Computed values

hydroxylated β-Ga2O3(010) (5.8 terminal OH/nm², 5.8 bridging OH/nm²), surface O atom (bonded to 2 Ga, and to Ga of the adsorbate; 1.7 Å below the adsorbate-free surface's top heavy atom; one of 2 alike) beside the adsorbed product of the step O-H* + O-GaMe2* → (O)2GaMe* + CH4 (earlier: GaMe3 binds at O-H and loses Me as CH4), surface concentration Γ = 0.73 nm⁻²; r2SCAN+rVV10 (remark: the product may have lower forms); min. O-Ga bond distance 1.86 Å; maximum bond distance r_max(O–Ga) 1.91 Å; bond length between surface O and adsorbate Ga 1.97 Å